First-principles data

(101)-oriented alpha-cristobalite SiO<sub>2</sub> with 4.9 Q3 Si-OH surface sites per nm², band of the O-H stretch of hydrogen-bonded OH bonded to Hf and Si (one mode per cell) at the reacting site before the step O-HfCl3* + H2S → O-HfCl2(SH)* + HCl (earlier: HfCl4 binds at O-H and loses Cl as HCl), lateral cell size 1.6 nm² / rev-vdW-DF2 / average bond length for the stretching mode 0.990 Å